2H-WSe2 (P63/mmc), +4.5% shear strain between [11-20] and [0001] by rVV10 → softest optical mode frequency at q = 0 (negative if unstable) 17.29 cm^-1
Mg2Sn2Se3Te (Cm), on the lattice of Mg2Pb2Se3Te by r2SCAN (remark: without LO-TO splitting) → ω_max(Γ) 243 cm^-1
In2GaAlO6 (P-6m2, No. 187), +0.8% equibiaxial strain in (0001) by PBE0 → theoretical E_gap 4.13 eV
GaBNAs (P-6m2), at 0.5 GPa by PBEsol+D3(BJ) (remark: doubtful: it relaxed to a cell whose proportions differ from the given one's by over 8%) → cell volume per atom 14.8 Å^3/atom
LaZrAg2Sb2 (P-3m1, No. 164) by PBEsol → cell volume per atom 22.9 Å^3/atom
half-Heusler NbIrSn by optB86b-vdW (remark: without LO-TO splitting) → ω_max(Γ) 194 cm^-1
Ga3Al2P2Sb3 (R3m, No. 160), +0.5% equibiaxial strain in (0001) by HSE06 → softest optical mode frequency at q = 0 (negative if unstable) 38.90 cm^-1
K2CdSnS4 (I-42m, No. 121), +1.5% equibiaxial strain in (110) by PET-MAD-S 1.6 (machine-learned potential) → E(ε) − E(0) 2.162 meV per atom, average in-plane stress (tensile positive) 0.893 GPa
LiAlI4 (I-4), -1% biaxial strain in the (100) plane by r2SCAN → theoretical E_gap 4.15 eV
Hf3NbC2Si2 (P3m1, No. 156) by SCAN+rVV10 → heat of formation -0.80 eV per atom
Ni2AuIn3 (Cmmm) by r²SCAN+rVV10 → heat of formation -0.22 eV per atom
InTiPt6 (P4/mmm, No. 123) by r²SCAN+SOC → electronic DOS in a window of about ±0.2 eV centered on the Fermi energy 0.500 states/eV per atom